Calculated properties

Q: What does r²SCAN+rVV10 give for the etch step (*O)3HfF + H2O(g) → (*O)2HfF(OH)···*OH (H2O adding across the Hf-O back bond; Hf in place of the reacting Si atom) on hydroxylated α-cristobalite SiO2(101) (4.9 OH/nm², single silanols) (1.63 nm² cell) (remark: this method missed its lab check on barriers)?
A: The energy barrier from the adsorbed reactants to the transition state is 0.84 eV, the transition-state energy relative to the separated reactants is -0.32 eV and the reverse activation barrier is 0.12 eV.

Q: What does optB88-vdW//r²SCAN+rVV10 give for the reaction N-H* + RuCp2 → N-Ru(C5H5)* + CpH (RuCp2 = bis(cyclopentadienyl)ruthenium) on β-Si3N4(0001) with 6.0 OH and 6.0 NH per nm² (1.50 nm² cell) (remark: r2SCAN+rVV10 missed its lab check on barriers; a higher saddle may lie on the way; a lower path may exist; a structure isn't fully relaxed; the slab has a lower form)?
A: The E_a from the adsorbed state is 2.62 eV and the transition-state energy relative to the separated reactants is 1.86 eV.

Task: estimate the ωB97M-V//r²SCAN+rVV10 with a CCSD(T) cluster correction result for the etch step (*Si)2SiF2 + HF(g) + NH3(g) → (*Si)SiF3 + *SiH + NH3(g) (HF breaking the Si-Si back bond, with NH3 as the proton's relay; once the site has reacted with 1 HF) on Si(100)(2×1)-H, one H atop each dimer atom (1.18 nm² cell) (remark: r2SCAN+rVV10 missed its lab check on barriers).
Answer: intrinsic activation energy (relative to the adsorbed reactant) 0.69 eV, transition-state energy relative to the separated reactants -0.18 eV and E_TS − E_products(ads) 1.33 eV

Task: estimate the rev-vdW-DF2//r²SCAN+rVV10 result for the reaction SiH4(g) → SiH3* + H* (dissociative adsorption) at the two atoms of one dimer (bare Ge and bare Ge) on clean Si0.5Ge0.5(001)-(2×1) surface of a layer commensurate with the silicon lattice (−2.0% in-plane strain) (2.36 nm² cell) (remark: r2SCAN+rVV10 missed its lab check on barriers; one random arrangement of the alloy).
Answer: activation barrier from the adsorbed state 0.72 eV, transition-state energy relative to the separated reactants 0.45 eV, barrier for the reverse reaction 1.62 eV and overall energy barrier (largest rise from any state to a later one) 0.72 eV

Q: What does r²SCAN+rVV10 give for the etch step HBr(g) → Br (on 1 Ti) + H (on 1 O) (HBr splitting its H-Br bond, starting over Ti and O) on anatase TiO2(101) without adsorbates (1.16 nm² cell) (remark: not checked against measurements; no saddle was found; the barrier from the intact adsorbed state is unknown)?
A: The activation barrier relative to the initial state is 0.00 eV.

Q: What does rev-vdW-DF2//r²SCAN+rVV10 give for the ligand transfer F* + HBr → Br* + HF, which hands Br to a top Al atom (originally bonded to 3 O and 3 F) on F-terminated α-Al2O3(0001) (15.3 F/nm²) (1.37 nm² cell) (remark: r2SCAN+rVV10 missed its lab check on barriers; a lower path may exist)?
A: The intrinsic activation energy (relative to the adsorbed reactant) is 3.42 eV, the transition-state energy relative to the separated reactants is 3.29 eV, the activation energy of the reverse reaction, measured from an intermediate is 2.02 eV and the effective barrier including desorption, defined as the largest rise from any state to a later state is 3.42 eV.